Calculated properties

## rocksalt-structured GaN with substitutional Yb at a cation fraction of 8.33%, zero stress, one Ga44Yb4N48 special quasirandom structure (SQS)
r²SCAN results
remark: the same calculation in r2SCAN+rVV10 missed its lab check
energy above the wurtzite phase: 800.8 meV per formula unit

## W (Im-3m), random distribution of Si on the W sublattice, 6.0 defects per 100 lattice sites, static lattice, directionally averaged
PBEsol + Kubo-Greenwood results
remark: not checked against measurements; spin-orbit coupling, which is left out, would probably raise it
ρ_res: 60.5 uOhm cm
ρ_res/c (c = defect concentration): 10 μΩ cm per % of sites

## reduced-density amorphous InGaZnO4 (ρ = 5.24 g cm⁻³), Zn atom (bonded to 4 O; 3.26 Å from the defect) at interstitial H (charge -1; as H on metal; nearest metals In at 1.7 Å, Ga at 2.7 Å, Zn at 3.0 Å, Zn at 3.3 Å and Ga at 3.5 Å)
r²SCAN results
remark: such values missed their lab check; a learned potential made the glass; usually not the lowest form at this charge
⁶⁷Zn NMR quadrupolar coupling parameter C_Q: 20.5 MHz
electric field gradient asymmetry parameter: 0.73

## AlCl3 adsorbed on Ru(0001) precovered with 1 ML H in fcc hollows, associative (non-dissociative) adsorption at 0.99 nm⁻²
r²SCAN+rVV10 results
remark: not checked against measurements; counts from the monomer, though the vapour can be largely dimers
energy of adsorption, negative when adsorption is favorable: -0.75 eV

## α-cristobalite SiO2(101) surface with 4.9 single silanol groups per nm², surface O atom (bonded to H and Si, and to Ti of the adsorbate; level with the adsorbate-free surface's top heavy atom) beside intact adsorbed TiI4, coverage 0.61 × 10¹⁴ cm⁻²
HSE06 ΔSCF on r²SCAN+rVV10 geometries results
remark: its lab check passed, but had no case like this
O 1s BE (vs. E_vac of the adsorbate-free surface, one-point calibration to experiment): 538.85 eV
XPS chemical shift of O 1s from the substrate component: 0.90 eV

## third transition state in the aqueous cleavage of the Si-N bond of Si(NH2)3-N(SiH3)2 (a cluster model of silicon nitride) by HF2⁻ with NH4⁺, 3 further explicit waters, etchant at 1 mol/L, its parts already together, associative path; at this point: Si-F forms
B3LYP-D4/C-PCM results
Si-N bond distance (bond to the leaving group): 1.771 angstrom
modulus of the imaginary frequency ω_i: 104 cm⁻¹
length of the partially formed Si-F bond: 2.447 angstrom
∠(forming bond, bond to LG): 173 °

## 4H-SiC (P63mc), aluminum–oxygen defect pair (Al_Si–O_i), 4H polytype, charge 0, spin 1/2, on the quasi-cubic site of Si, about Cs symmetry, nucleus: Al with 1 O at 1.86 Å and 4 C at 1.93 to 2.36 Å, part of the defect, 2.36 Å from the atom with the most spin
HSE results
e²qQ/h of ²⁷Al: 20.6 MHz
asymmetry parameter η: 0.21
spin-up minus spin-down electron count in the atom's Voronoi cell: 0.015 electrons
N_s↑ − N_s↓ in the atom's PAW sphere: -0.001 electrons
local p-channel spin population (PAW-sphere projection): -0.004 electrons
d contribution to the site's PAW-sphere spin magnetisation: 0.010 electrons

## bare (0001) surface of α-Al2O3, band of the rock of CH3 bonded to N (mixed with the antisymmetric deformation of CH3 bonded to N; the highest in wavenumber of 3 such; one mode per cell) at the reacting site after the step SiMe3(NMe2) → SiMe3* + NMe2*, 1.4 nm² surface cell
r²SCAN+rVV10 results
remark: the product may have lower forms
contribution of the assigned motion to the band: 66 %